Simulation summary

[DFT (LDA)] Sc-doped antipolar o-Hf0.5Zr0.5O2 (Pbca), Sc on 6.25% of cation sites, 1.56% compensating and 1.56% uncompensated V_O as fractions of O sites, fully relaxed, single Hf15Zr15Sc2O62 SQS (remark: not checked against measurements): energy relative to the polar o-phase (Pca2_1) = -15.1 meV per formula unit
[DFT (r2SCAN)] P42/nmc tetragonal HfO2:N (3.12% of anion sites) with charge-compensating V_O (1.56% of O sites), supercell of Hf32O61N2, σij = 0 for all components (remark: the same calculation in r2SCAN+rVV10 missed its lab check; the tetragonal cell is distorted, and is tetragonal only on average): energy relative to the polar o-phase (Pca2_1) = 59.5 meV per formula unit
[HSE06 on r²SCAN+rVV10 geometries] tetragonal (P42/nmc) ZrO2 with Yb on 18.8% of the cation sites and compensating vacancies on 4.69% of the O sites, stress-free, one quasi-random Zr26Yb6O61 cell (remark: the same calculation in r2SCAN+rVV10 missed its lab check; the polar phase is strongly distorted; nearer to cubic than to tetragonal): energy relative to the polar o-phase (Pca2_1) = -58.6 meV per formula unit
[DFT (r2SCAN)] antipolar ZrO2 (orthorhombic, Pbca, No. 61) with site occupancies of 6.25% Y (cation) and 3.12% F (anion), fully relaxed, single Zr30Y2O62F2 SQS (remark: not checked against measurements): energy relative to the polar o-phase (Pca2_1) = -7.6 meV per formula unit
[r²SCAN+rVV10] (Gd, Si)-codoped Hf0.5Zr0.5O2 in the antipolar Pbca structure (12.5% and 6.25% cation substitution, respectively, with compensating vacancies at 3.12% of O sites), fully relaxed, single Hf13Zr13Gd4Si2O62 SQS (remark: not checked against measurements; a more distorted form of the stress-free polar phase is lower): energy relative to the polar o-phase (Pca2_1) = 8.5 meV per formula unit
[HSE06 on r²SCAN+rVV10 geometries] Ba-doped tetragonal (P42/nmc) Hf0.5Zr0.5O2 with Ba on 9.38% of cation sites and compensating vacancies on 4.69% of O sites, fully relaxed, single Zr15Hf14Ba3O61 SQS (remark: the same calculation in r2SCAN+rVV10 missed its lab check; a more distorted form of the stress-free polar phase is lower; the tetragonal cell is distorted, and is tetragonal only on average): energy relative to the polar o-phase (Pca2_1) = -44.2 meV per formula unit
[r²SCAN+rVV10] m-phase ZrO2 (P21/c), Si dopant at 6.25% of cation sites, non-charge-compensated O vacancies at 3.12% of O sites, fully relaxed, single Zr30Si2O62 SQS (remark: not checked against measurements): energy relative to the polar o-phase (Pca2_1) = -17.6 meV per formula unit
[r²SCAN+rVV10] Ga-doped antipolar orthorhombic Pbca HfO2 with 18.8% Ga on the cation sites and 4.69% charge-compensating O vacancies on the O sites, fully relaxed, single Hf26Ga6O61 SQS (remark: not checked against measurements): energy relative to the polar o-phase (Pca2_1) = -11.0 meV per formula unit
[r²SCAN+rVV10] La-doped antipolar orthorhombic Pbca ZrO2 with 12.5% La on the cation sites and 3.12% charge-compensating O vacancies on the O sites, fully relaxed, single Zr28La4O62 SQS (remark: not checked against measurements; the polar phase is strongly distorted): energy relative to the polar o-phase (Pca2_1) = 0.6 meV per formula unit
[DFT (r2SCAN)] tetragonal (P42/nmc) Hf0.5Zr0.5O2 with Y on 6.25% of the cation sites and Ta on 6.25% of the cation sites, stress-free, one quasi-random Hf14Zr14Y2Ta2O64 cell (remark: the same calculation in r2SCAN+rVV10 missed its lab check): energy relative to the polar o-phase (Pca2_1) = 38.6 meV per formula unit
[DFT (r2SCAN)] Al+Ta co-substituted Hf0.5Zr0.5O2 with the tetragonal P42/nmc structure (cation-site fractions: 6.25% Al, 6.25% Ta), fully relaxed, single Hf14Zr14Al2Ta2O64 SQS (remark: the same calculation in r2SCAN+rVV10 missed its lab check; the tetragonal cell is distorted, and is tetragonal only on average): energy relative to the polar o-phase (Pca2_1) = 12.0 meV per formula unit
[HSE06 on r²SCAN+rVV10 geometries] orthorhombic antipolar ZrO2 (space group No. 61, Pbca) containing gallium on 6.25% and niobium on 6.25% of its cation sites, fully relaxed, single Zr28Ga2Nb2O64 SQS (remark: not checked against measurements): energy relative to the polar o-phase (Pca2_1) = 15.4 meV per formula unit
[DFT (r2SCAN)] oxygen-deficient Hf0.75Zr0.25O2 in the antipolar Pbca phase, with 3.12% of oxygen sites empty and no charge compensation, fully relaxed, single Hf24Zr8O62 SQS (remark: not checked against measurements): energy relative to the polar o-phase (Pca2_1) = -15.8 meV per formula unit
[r²SCAN+rVV10] antipolar orthorhombic (Pbca) ZrO2 with La on 6.25% of the cation sites and Ta on 6.25% of the cation sites, stress-free, one quasi-random Zr28La2Ta2O64 cell (remark: not checked against measurements): energy relative to the polar o-phase (Pca2_1) = -14.6 meV per formula unit
[DFT (r2SCAN)] t-Hf0.5Zr0.5O2 (space group P42/nmc) co-doped with 12.5% Gd and 6.25% Ge on cation sites plus 3.12% compensating V_O per O site, fully relaxed, single Hf13Zr13Gd4Ge2O62 SQS (remark: the same calculation in r2SCAN+rVV10 missed its lab check): energy relative to the polar o-phase (Pca2_1) = -34.4 meV per formula unit
[DFT (r2SCAN)] Bi-doped orthorhombic Pbcn HfO2 with 12.5% of cation sites doped and charge-compensating O vacancies on 3.12% of O sites, fully relaxed, single Hf28Bi4O62 SQS (remark: not checked against measurements): energy relative to the polar o-phase (Pca2_1) = 2.1 meV per formula unit